Calculated properties

AcEuPd4 [F-43m, #216]
functional: r2SCAN
field gradient Vzz (Eu): 0.00 ×10²¹ V/m²
field gradient Vzz (Ac): 0.00 ×10²¹ V/m²
field gradient Vzz (Pd): -12.3 ×10²¹ V/m²
field gradient's asymmetry (Pd): 0.00
quadrupole coupling size (Pd): 196 MHz
highest NQR line (Pd): 58.8 MHz

KZnSbTe3 [P21/m]
functional: r2SCAN+rVV10
field gradient Vzz (K): -0.24 ×10²¹ V/m²
field gradient's asymmetry (K): 0.60
quadrupole coupling size (K): 0.347 MHz
highest NQR line (K): 0.183 MHz
field gradient Vzz (Zn): -1.11 ×10²¹ V/m²
field gradient's asymmetry (Zn): 0.27

AsSc6Sn2 [P-62m, #189]
functional: r2SCAN
field gradient Vzz (Sn): 10.0 ×10²¹ V/m²
field gradient's asymmetry (Sn): 0.00
field gradient Vzz (As): -6.84 ×10²¹ V/m²
field gradient's asymmetry (As): 0.00
quadrupole coupling size (As): 51.4 MHz
highest NQR line (As): 25.7 MHz

C4H6BCrF5N2 [C2/c]
functional: r2SCAN+rVV10
field gradient Vzz (Cr): 2.94 ×10²¹ V/m²
field gradient's asymmetry (Cr): 0.66
quadrupole coupling size (Cr): 10.7 MHz
highest NQR line (Cr): 5.72 MHz
field gradient Vzz (B): -0.29 ×10²¹ V/m²
field gradient's asymmetry (B): 0.90